Al3Cu2 [P-3m1], Mg_Al center (11-fold site), 1/18 substitution
functional: HSE06
substitution energy E_sub: -0.07 eV

Al2Ge2O7 [P21/m], Sb_Ge center (site 1 of 2), 1/8 substitution
functional: LDA
remark: doubtful: it includes the strain energy of another functional's geometry
substitution energy E_sub: 2.36 eV

Ti8C3N4 [C2/m], Si_C center (site 2 of 2), 1/6 substitution
functional: PBEsol
substitution energy E_sub: 4.05 eV

AlWO4 [Cmmm], Mo_W center, 1/4 substitution
functional: PBEsol
remark: doubtful: the cell's symmetry or starting geometry may have kept it from a lower structure
substitution energy E_sub: 0.41 eV

niobium digermanide (NbGe2) [P3212], Bi_Ge center, 1/18 substitution
functional: r2SCAN+rVV10
substitution energy E_sub: 1.83 eV

Y2C3N6 [C2/m], Ga_C center (site 1 of 2), 1/9 substitution
functional: PBEsol
substitution energy E_sub: 3.38 eV

In2La6NO [Fm-3m], Sn_In center, 1/8 substitution
functional: r2SCAN
remark: doubtful
substitution energy E_sub: -0.64 eV

BaAu2AlSn [Cmme], Ge substituting for Sn, 1 in 6
functional: PBEsol
substitution energy E_sub: 0.38 eV

G-phase Al12Mn, vanadium dopant on a Mn site, 1/4 substitution
functional: LDA
remark: doubtful: it includes the strain energy of another functional's geometry
substitution energy E_sub: 0.29 eV

TaW2 [I4/mmm], V substituting for W, 1 in 18
functional: r2SCAN
substitution energy E_sub: 0.23 eV

In8Te3Se3S2 [Pm], Ga substituting for In (site 7 of 8), 1 in 16
functional: HSE06+D3(BJ)
remark: doubtful: it includes the strain energy of another functional's geometry
substitution energy E_sub: 0.07 eV

AlZn2AgLa4 [R-3m], Si_Al center, 1/4 substitution
functional: PET-OMat-S (machine-learned potential)
substitution energy E_sub: -0.54 eV

Ga3Fe13 [Amm2], Zn_Ga center (next to 12 Fe and 2 Ga), 1/6 substitution
functional: r2SCAN
substitution energy E_sub: 0.41 eV

InPdPtCa [F-43m], Hf_Ca center, 1/8 substitution
functional: PBEsol
substitution energy E_sub: -0.99 eV

BiCu2YO2Se2 [P4mm], P_Se center (site 1 of 2), 1/8 substitution
functional: r2SCAN+D3(BJ)
substitution energy E_sub: 1.09 eV

HfGeSiN4 [I212121], Al_Si center, 1/4 substitution
functional: PET-OMat-S (machine-learned potential)
substitution energy E_sub: 0.91 eV